DFT results

* In5SbSe9, 2D slab, constrained to the Bi5SbSe9 lattice: DFT-PBEsol mean electron effective mass 0.36 electron masses
* GeBi3SbTe7 (P3m1): DFT-r2SCAN mean electron effective mass 0.16 electron masses
* YInGa2O6 (Cm): DFT-PBE mean electron effective mass 0.27 electron masses
* W4S7Se (P3m1, #156), P = 2 GPa: GFN1-xTB (tight binding) (remark: doubtful) mean electron effective mass 0.95 electron masses
* KLaHf2O6 (Amm2): revPBE mean electron effective mass 0.93 electron masses
* InAlSn2O6 (R3), +0.5% biaxial strain in the (0001) plane: DFT (LDA) mean electron effective mass 1.41 electron masses
* Ta2ScLaO8 (P2, #3), constrained to the YScTa2O8 lattice: rSCAN mean electron effective mass 2.93 electron masses
* cubic TiO2 (Fm-3m, #225): DFT-PBEsol mean electron effective mass 0.67 electron masses [expt.: TiO2 (anatase, I41/amd): electron mass = 1 m_e (approximate)]
* NaK2AsCl6 (Fm-3m, #225): PBE+rVV10L mean electron effective mass 0.53 electron masses
* AlGaIn2O6 (R3, #146), P = 2 GPa: PBE+D3 mean electron effective mass 0.22 electron masses
* Al2AsSb (R3m): DFT-PBE mean electron effective mass 0.10 electron masses
* Cd4PbSe5 (Imm2, #44): vdW-DF2 (remark: doubtful) mean electron effective mass 0.60 electron masses
* ScInN2 (Fd-3m): DFT (LDA) mean electron effective mass 0.29 electron masses
* ZnSn3O4 (I4mm), +2% uniaxial strain along [001]: PBE+D3(BJ) mean electron effective mass 0.36 electron masses
* W2Mo2Se5Te3 (P3m1): PBE+D3(BJ) (remark: doubtful: the gap is so narrow that the bands may be inverted) mean electron effective mass 0.78 electron masses
* InSbSe2 (P3m1): AM05 mean electron effective mass 1.38 electron masses
* Si5GeN8 (Cc, #9), shear strain of +6.75% between the [001] and [010] directions: PBE+D3(BJ) mean electron effective mass 0.58 electron masses
* BaMgS2O7 (Ama2): DFT-r2SCAN (remark: doubtful) mean electron effective mass 0.71 electron masses
* Hf2N2S (P63/mmc), -4.5% biaxial strain in the (0001) plane: r2SCAN+rVV10 mean electron effective mass 0.38 electron masses
* kyanite (Al2SiO5), [001] axis strained uniaxially by -3%: DFT-r2SCAN mean electron effective mass 0.42 electron masses
* Be3ZnO3Se (Pm): DFT-PBEsol mean electron effective mass 0.37 electron masses
* TiS3 (P2_1/m, #11), under biaxial strain of +0.75% in the (001) plane: GFN1-xTB (tight binding) mean electron effective mass 0.86 electron masses
* NbAlO4 (P-4m2, #115), P = 20 GPa: DFT (LDA) (remark: doubtful) mean electron effective mass 0.68 electron masses
* wurtzite-derived MgGeN2, under biaxial strain of -3% in the (001) plane: r2SCAN+rVV10 mean electron effective mass 0.28 electron masses
* ZnMg2CdO4 (Pm, #6): PBEsol+D3 mean electron effective mass 0.24 electron masses
* Al4PAs2Sb (Cm): rSCAN (remark: doubtful) mean electron effective mass 0.33 electron masses
* LiPSe2 (Cc): DFT-PBEsol mean electron effective mass 0.39 electron masses
* Ca4P2O (I4/mmm, #139), under biaxial strain of +2.25% in the (110) plane: rev-vdW-DF2 mean electron effective mass 0.28 electron masses
* AlPN2, 2D slab: PBE+D4 mean electron effective mass 0.31 electron masses
* Ca2Rb2AsSb (P4mm, #99): DFT (LDA) mean electron effective mass 0.22 electron masses
* AlInSb2 (R3m, #160), [0001] axis strained uniaxially by -2%: DFT-PBE mean electron effective mass 0.03 electron masses
* ZnCdS2 (P3m1, #156), under biaxial strain of +1% in the (0001) plane, other dimensions fixed: mBJ mean electron effective mass 0.27 electron masses